First-principles data

ScIrO4 (P21/c, No. 14), (001) facet, t_film = 7.0 Å
functional: HSE06
conduction band minimum below the vacuum level: 5.88 eV

MgCd4SeTe4 (Cm, No. 8), (010) facet, t_film = 6.8 Å
functional: TM
conduction band minimum below the vacuum level: 3.64 eV

Ga5P2AsSb2 (Imm2, No. 44), (010) facet, t_film = 8.1 Å
functional: PBEsol
conduction band minimum below the vacuum level: 4.15 eV

Na2Li2NpO5 (Cm, No. 8), (010) facet, t_film = 4.5 Å
functional: PBEsol
conduction band minimum below the vacuum level: 2.35 eV

Rb2NaIrBr6 (P-3m1, No. 164), (10-10) facet, t_film = 19.1 Å
functional: r²SCAN+SOC
conduction band minimum below the vacuum level: 3.04 eV

indium sulfide (In2S3) (Fddd, No. 70), (010) facet, t_film = 5.4 Å
functional: r²SCAN
conduction band minimum below the vacuum level: 3.94 eV

Nb2Mo3Se10 (Cm, No. 8), two-dimensional crystal, layer count 1
functional: rev-vdW-DF2
conduction band minimum below the vacuum level: 5.33 eV

ZrSn2Se6 (R-3), sheet, 2 layers
functional: r²SCAN
conduction band minimum below the vacuum level: 5.79 eV